Ba8La15GaO32 in R-3m (without spin polarization) was studied in HSE, where its density ρ equals 5.61 g/cm³.

Within r2SCAN+rVV10, BiAlTeO6 in P-31c is found to have a volume of 12.3 Å^3/atom.

Within r²SCAN, the (130) surface of YSn2 in Cmcm is found to have a work function Φ of 3.94 eV.

The (10-2) surface of BiScSe3 in P21/m was studied in r²SCAN, where its surface formation energy equals 0.30 J m-2.

The (11-20) surface of CdInSbTe in R3m was studied in r2SCAN+rVV10, where its surface formation energy equals 0.46 J m-2.

NiAs-type titanium monoantimonide was studied in GGA-PBEsol (remark: with most of the surface rearranged), where its mean surface energy of the equilibrium morphology equals 1.201 J m-2, its Wulff area fraction of the main facet family equals 54 %, its degree of flatness of the equilibrium particle shape equals 1, its elongation of the crystal's equilibrium form equals 1.21, its sphericity of the Wulff shape equals 0.95 and its 5 nm particle formation energy equals -0.303 eV/atom.

Within r²SCAN, Lu17Al6ZrO36 in P1 is found to have a density ρ of 8.54 g/cm³, a decomposition energy (negative if stable) of 56 meV atom⁻¹ and an atomization energy per atom of 7.05 eV/atom.

Within r2SCAN+rVV10, SnSeS in P21/c is found to have a volume of 29.3 Å^3/atom.